KLaPbNbO6 (F-43m, #216), at p = 2.5 GPa
functional: r²SCAN
remark: doubtful: the average over energy may be far from the value at the Fermi level itself, and can even change the other way
density of states within about 0.2 eV of the Fermi level: 0.182 states/eV per atom